DFT results

## BaMoAsPO8 (Cm)
PW91 results
net magnetic moment: 0.17 μB/atom

## manganese aluminum germanide, (100)-cut slab, thickness ≈ 10 Å
PBE+rVV10L results
net magnetic moment: 0.79 μB/atom

## CsCl-type TmZn
PBEsol results
net magnetic moment: 0.67 μB/atom

## FeCoO4 (P2/m), two-dimensional structure, 1L
r²SCAN+rVV10 results
net magnetic moment: 0.50 μB/atom

## CrNi3 (P-6m2), (11-20) face, 7.4 Å thick film
PBEsol results
remark: doubtful
net magnetic moment: 0.38 μB/atom

## cobalt (Fm-3m), (111) face, 10.1 Å thick film
PBE results
net magnetic moment: 1.67 μB/atom

## CoNiAl2 (P4/mmm), (110) face, 6.1 Å thick film
PBEsol results
net magnetic moment: 0.04 μB/atom

## D03 triiron silicide, (110) face, 9.9 Å thick film
PBE results
net magnetic moment: 1.42 μB/atom

## bcc Fe (Im-3m), (111) surface, 6.6 Å film
PBEsol results
net magnetic moment: 2.59 μB/atom

## CoPd (P-6m2), (11-20) face, 6.6 Å thick film
PBEsol results
net magnetic moment: 1.13 μB/atom

## Ag2Cr3Se4S2Te (P3)
WC results
net magnetic moment: 0.16 μB/atom

## MnCoCuAl (P4mm), (110) surface, 8.3 Å film
PBEsol results
remark: not the ground state
net magnetic moment: 1.12 μB/atom